Calculated properties

| crystal | case | theory | remark | result |
|---|---|---|---|---|
| amorphous InGaZnO4 | O atom (bonded to 2 In, 1 Ga and 1 Zn at 1.91 to 2.44 Å), defect-free, quenched sample 7 | HSE06 on r2SCAN geometries | such values missed their lab check; a learned potential made the glass | nuclear quadrupole coupling constant C_Q of ¹⁷O -3.71 MHz |
| amorphous In-Ga-Zn oxide (In:Ga:Zn = 1:3:6) | O atom (bonded to 1 Ga and 3 Zn; 2.61 Å from the defect) at an O vacancy holding one H (charge -1; as H on metal; the missing O was bonded to 2 Ga and 1 Zn; nearest metals Ga at 1.8 Å, Zn at 2.0 Å, Ga at 2.4 Å, Zn at 2.5 Å and Zn at 3.1 Å) | HSE06 on r2SCAN geometries | such values missed their lab check; a learned potential made the glass; it may ionize in a larger cell; metals trap two of the electrons, and in HSE06 such forms are almost never as stable as charge +1 | nuclear quadrupole coupling constant C_Q of ¹⁷O 2.06 MHz |
| a-InGaO (In:Ga = 1:5) | O atom (bonded to 1 In and 2 Ga; 3.80 Å from the defect) at an O vacancy holding one H (charge -1; as H on metal; the missing O was bonded to 3 Ga; nearest metals Ga at 2.1 Å, Ga at 2.2 Å, Ga at 2.3 Å, Ga at 3.1 Å and Ga at 3.7 Å) | r2SCAN | such values missed their lab check; a learned potential made the glass; metals trap two of the electrons, and in HSE06 such forms are almost never as stable as charge +1; includes a lasting rearrangement of the glass | nuclear quadrupole coupling constant C_Q of ¹⁷O 3.71 MHz; asymmetry parameter η of the electric field gradient tensor 0.65 |
| a-InGaO (In:Ga = 3:1) | O atom (bonded to 4 In; 2.94 Å from the defect) at an O vacancy holding one H (charge +1; as H on metal; the missing O was bonded to 1 In and 2 Ga; nearest metals Ga at 1.7 Å, In at 2.2 Å, Ga at 2.4 Å, Ga at 2.7 Å and Ga at 3.5 Å) | LAK on r2SCAN geometries | such values missed their lab check; a learned potential made the glass | nuclear quadrupole coupling constant C_Q of ¹⁷O 2.52 MHz |
| amorphous In-Ga-Zn oxide (In:Ga:Zn = 2:1:2) | O atom (bonded to 1 In, 1 Ga and 2 Zn at 1.82 to 2.17 Å), defect-free, quenched sample 1 | LAK on r2SCAN geometries | such values missed their lab check; a learned potential made the glass | nuclear quadrupole coupling constant C_Q of ¹⁷O -1.71 MHz |
| a-InGaZnO (In:Ga:Zn = 5:1:3) | O atom (bonded to 2 In and 1 Zn; 3.80 Å from the defect) at an O vacancy holding two H (charge 0; as two H on metals; the missing O was bonded to 3 In and 1 Zn; nearest metals In at 1.9 Å, In at 2.5 Å, In at 2.5 Å, Zn at 2.6 Å and In at 3.6 Å) | r2SCAN | such values missed their lab check; a learned potential made the glass | nuclear quadrupole coupling constant C_Q of ¹⁷O 5.21 MHz; asymmetry parameter η of the electric field gradient tensor 0.61 |
| amorphous Ga2O3 | O atom (bonded to 3 Ga; 3.35 Å from the defect) at an O vacancy holding one H (charge +1; as H on metal; the missing O was bonded to 3 Ga; nearest metals Ga at 1.7 Å, Ga at 1.8 Å, Ga at 2.4 Å, Ga at 3.0 Å and Ga at 3.1 Å) | LAK on r2SCAN geometries | such values missed their lab check; a learned potential made the glass; includes a lasting rearrangement of the glass | nuclear quadrupole coupling constant C_Q of ¹⁷O 3.82 MHz |
| a-InGaO (In:Ga = 2:1) | O atom (bonded to 3 In and 1 Ga at 2.07 to 2.23 Å), pristine, quenched model 2 | HSE06 on r2SCAN geometries | such values missed their lab check; a learned potential made the glass | nuclear quadrupole coupling constant C_Q of ¹⁷O -2.34 MHz |
| a-GaZnO (Ga:Zn = 2:1) | O atom (bonded to 1 Ga and 2 Zn at 1.82 to 1.94 Å), pristine, quenched model 2 | r2SCAN with semicore states | such values missed their lab check; a learned potential made the glass | nuclear quadrupole coupling constant C_Q of ¹⁷O 5.39 MHz |
| a-InGaZnO (In:Ga:Zn = 4:1:1) | O atom (bonded to 4 In; 3.52 Å from the defect) at an O vacancy (charge +2; the missing O was bonded to 3 In and 1 Zn; nearest metals In at 2.4 Å, In at 2.6 Å, Zn at 2.6 Å, In at 2.7 Å and In at 3.3 Å) | LAK on r2SCAN geometries | such values missed their lab check; a learned potential made the glass | nuclear quadrupole coupling constant C_Q of ¹⁷O -2.22 MHz |
| a-InGaZnO (In:Ga:Zn = 2:2:1) | O atom (bonded to 1 In, 1 Ga and 2 Zn; 3.49 Å from the defect) at interstitial H (charge +1; as a hydroxyl; nearest metals Ga at 2.3 Å, Ga at 2.5 Å, Ga at 2.5 Å, In at 2.6 Å and Zn at 3.0 Å) | LAK on r2SCAN geometries | such values missed their lab check; a learned potential made the glass | nuclear quadrupole coupling constant C_Q of ¹⁷O 2.62 MHz |
| a-InGaZnO (In:Ga:Zn = 5:1:6) | O atom (bonded to 4 In at 2.06 to 2.29 Å), pristine, quenched model 1 | r2SCAN | such values missed their lab check; a learned potential made the glass | nuclear quadrupole coupling constant C_Q of ¹⁷O 2.67 MHz; asymmetry parameter η of the electric field gradient tensor 0.41 |